Computed values

A (100)-oriented surface of rutile vanadium dioxide (4.5 Å slab) was studied in PBE (remark: doubtful: it includes the strain energy of another functional's geometry), where its surface energy equals 0.69 J/m².
A (001)-oriented surface of ε-cobalt monosilicide (4.4 Å slab) was studied in LDA (remark: doubtful: it includes the strain energy of another functional's geometry), where its surface energy equals 2.32 J/m².
A (001)-oriented surface of fcc zirconium (6.7 Å slab) was studied in PBEsol, where its surface energy equals 1.59 J/m². In the lab, Zr (α (hcp), P63/mmc) shows a mean surface energy of 1.9 J/m².
A (001)-oriented surface of rutile hafnium oxide (8.1 Å slab) was studied in LDA, where its surface energy equals 2.48 J/m².
The (010) surface of CsHClF [Ima2] (6.9 Å film) was studied in PBEsol, where its surface energy equals 0.12 J/m².
Within MEAM (force field), a (001)-oriented surface of fcc titanium (12.3 Å slab) is found to have a surface energy of 2.48 J/m². Measurements on Ti (phase not stated) find a mean surface energy of 1.7 J/m² (high temperature, printed temperature unit doubtful).
Within optB88-vdW, a (11-20)-oriented surface of As2NiSn [R3m] (6.0 Å slab) (remark: doubtful: it includes the strain energy of another functional's geometry) is found to have a surface energy of 0.67 J/m².
Within PBEsol, the (110) surface of rock-salt LaSe [Fm-3m] (12.8 Å film) is found to have a surface energy of 0.98 J/m².
The (11-20) surface of NiFe [R-3m] (3.8 Å film) was studied in PBE, where its surface energy equals 2.16 J/m².
Within PBEsol, a (11-20)-oriented surface of ordered SnSe0.5Te0.5 [R-3m] (8.7 Å slab) is found to have a surface energy of 0.32 J/m².
The (110) surface of YCu [Pm-3m] (9.7 Å film) was studied in LDA (remark: doubtful: it includes the strain energy of another functional's geometry), where its surface energy equals 1.25 J/m².
The (10-10) surface of PdTe2 [P-3m1] (7.1 Å film) was studied in PET-MAD-S 1.6 (machine-learned potential), where its surface energy equals 0.24 J/m².
Within PBE, a (11-20)-oriented surface of TlBiS2 (thallium bismuth sulfide) [R-3m] (6.2 Å slab) is found to have a surface energy of 0.50 J/m².
Within PBEsol, a (110)-oriented surface of ordered Sc0.5In0.25Ga0.25N [P4/mmm] (6.7 Å slab) is found to have a surface energy of 1.02 J/m².
Within SevenNet-l3i5 (machine-learned potential), the (110) surface of Cu [Fm-3m] (6.2 Å film) is found to have a surface energy of 1.59 J/m². When Cu (Fm-3m) is measured, the mean surface energy is 1.7 J/m² (approximate, solid-vapour).
Within PET-OMAD-S (machine-learned potential), the (11-20) surface of ZrWN2 [P-6m2] (7.3 Å film) is found to have a surface energy of 1.06 J/m².
A (11-20)-oriented surface of ordered LiTa0.5Nb0.5O3 [R-3] (10.4 Å slab) was studied in WC (remark: doubtful: it includes the strain energy of another functional's geometry), where its surface energy equals 1.19 J/m².
Within r²SCAN, the (100) surface of LaCu2Sn2 [P4/nmm] (4.5 Å film) (remark: doubtful: it includes the strain energy of another functional's geometry) is found to have a surface energy of 0.96 J/m².
Within LDA, a (100)-oriented surface of orthorhombic PdSn (12.3 Å slab) (remark: doubtful: it includes the strain energy of another functional's geometry) is found to have a surface energy of 1.57 J/m².
Within PET-OMAD-S (machine-learned potential), the (010) surface of TiVSi4 [Amm2] (8.7 Å film) is found to have a surface energy of 2.00 J/m².
A (100)-oriented surface of CoFeTe2 [Imm2] (7.9 Å slab) was studied in SevenNet-l3i5 (machine-learned potential), where its surface energy equals 0.48 J/m².
Within PET-OMat-S (machine-learned potential), a (010)-oriented surface of InSb (indium antimonide) [Pmmn] (12.0 Å slab) is found to have a surface energy of 0.23 J/m².
A (11-20)-oriented surface of CGe2Si [P3m1] (5.3 Å slab) was studied in LDA, where its surface energy equals 1.13 J/m².
A (100)-oriented surface of rutile titanium dioxide [P42/mnm] (6.9 Å slab) was studied in PBEsol, where its surface energy equals 0.92 J/m². Measurements on TiO2 (rutile, P42/mnm) find a mean surface energy of 2.2 J/m² (calorimetry).